ZrCl2 (P63/mmc), (0001) surface
functional: HSE06, as a correction to r²SCAN+rVV10
HSE06 ionization potential: 4.23 eV
hybrid-functional (HSE06) electron affinity at the most stable facet: 2.91 eV